Computed values

Within r2SCAN meta-GGA, Ni5Pd2Pt5 [C2/m] is found to have a number of electrons in occupied 3d states per Ni atom of 8.7, a centroid of the occupied Ni 3d PDOS (EF = 0) of -2.08 eV, a number of electrons in occupied 4d states per Pd atom of 9.3, a centroid of the occupied Pd 4d PDOS (EF = 0) of -3.14 eV, a number of electrons in occupied 5d states per Pt atom of 9.0 and a centroid of the occupied Pt 5d PDOS (EF = 0) of -3.61 eV.
Within r2SCAN+rVV10, C8H7N3O [P21/c] is found to have a number of electrons in occupied 2p states per N atom of 3.4 and a DOS-weighted average of E − E_VBM over occupied N 2p states of -5.20 eV.
PbMgBr4 [P2/m] was studied in r2SCAN+rVV10, where its number of electrons in occupied 6s states per Pb atom equals 2.0, its DOS-weighted average of E − E_VBM over occupied Pb 6s states equals -6.59 eV, its number of electrons in occupied 6p states per Pb atom equals 1.4, its number of electrons in occupied 4p states per Br atom equals 5.5 and its DOS-weighted average of E − E_VBM over occupied Br 4p states equals -2.07 eV.
Within r2SCAN meta-GGA, Ti5NbFe4 [P4/mmm] is found to have a number of electrons in occupied 3d states per Ti atom of 2.9, a centroid of the occupied Ti 3d PDOS (EF = 0) of -2.33 eV, a number of electrons in occupied 4d states per Nb atom of 4.5, a centroid of the occupied Nb 4d PDOS (EF = 0) of -1.87 eV, a number of electrons in occupied 3d states per Fe atom of 7.0 and a centroid of the occupied Fe 3d PDOS (EF = 0) of -2.12 eV.
Within r2SCAN meta-GGA, Li2PbGeSe4 [Cm] is found to have a number of electrons in occupied 4p states per Se atom of 4.7 and a DOS-weighted average of E − E_VBM over occupied Se 4p states of -1.90 eV.
Within r2SCAN+U+rVV10, CsHg2MnCl8 [P-1] is found to have a number of electrons in occupied 5p states per Cs atom of 6.0, a DOS-weighted average of E − E_VBM over occupied Cs 5p states of -6.18 eV, a number of electrons in occupied 5d states per Hg atom of 9.9, a DOS-weighted average of E − E_VBM over occupied Hg 5d states of -5.58 eV, a number of electrons in occupied 3d states per Mn atom of 5.1 and a DOS-weighted average of E − E_VBM over occupied Mn 3d states of -3.29 eV.
Pr(HSeO3)(SeO3) [Pca21] was studied in r2SCAN+rVV10, where its number of electrons in occupied 2p states per O atom equals 4.8 and its DOS-weighted average of E − E_VBM over occupied O 2p states equals -2.67 eV.
Ti2Mo3Si4 [Pnma] was studied in r2SCAN meta-GGA, where its number of electrons in occupied 3d states per Ti atom equals 2.9, its centroid of the occupied Ti 3d PDOS (EF = 0) equals -2.29 eV, its number of electrons in occupied 4d states per Mo atom equals 5.6, its centroid of the occupied Mo 4d PDOS (EF = 0) equals -3.07 eV, its number of electrons in occupied 3p states per Si atom equals 2.8 and its centroid of the occupied Si 3p PDOS (EF = 0) equals -4.17 eV.
Within r2SCAN meta-GGA, BaPdSc2Se4 [Cmcm] is found to have a number of electrons in occupied 5p states per Ba atom of 6.0, a DOS-weighted average of E − E_VBM over occupied Ba 5p states of -13.37 eV, a number of electrons in occupied 4d states per Pd atom of 9.3, a DOS-weighted average of E − E_VBM over occupied Pd 4d states of -2.57 eV, a number of electrons in occupied 3d states per Sc atom of 1.7 and a number of electrons in occupied 4p states per Se atom of 4.9.
Within r2SCAN meta-GGA, PdAgZn4 [F-43m] is found to have a number of electrons in occupied 4d states per Pd atom of 9.6, a centroid of the occupied Pd 4d PDOS (EF = 0) of -2.79 eV, a number of electrons in occupied 4d states per Ag atom of 9.9, a centroid of the occupied Ag 4d PDOS (EF = 0) of -5.00 eV, a number of electrons in occupied 3d states per Zn atom of 10 and a centroid of the occupied Zn 3d PDOS (EF = 0) of -7.90 eV.
Within r2SCAN meta-GGA, LaRh3SnB [Cmcm] is found to have a number of electrons in occupied 5s states per Sn atom of 1.3, a centroid of the occupied Sn 5s PDOS (EF = 0) of -8.07 eV, a number of electrons in occupied 5p states per Sn atom of 2.6, a centroid of the occupied Sn 5p PDOS (EF = 0) of -3.14 eV, a number of electrons in occupied 2p states per B atom of 2.3 and a centroid of the occupied B 2p PDOS (EF = 0) of -4.47 eV.
Ni2AlSi [P4/mmm] was studied in r2SCAN meta-GGA, where its number of electrons in occupied 3d states per Ni atom equals 8.9, its centroid of the occupied Ni 3d PDOS (EF = 0) equals -2.86 eV, its number of electrons in occupied 3p states per Al atom equals 2.5, its centroid of the occupied Al 3p PDOS (EF = 0) equals -4.84 eV, its number of electrons in occupied 3p states per Si atom equals 3.0 and its centroid of the occupied Si 3p PDOS (EF = 0) equals -5.82 eV.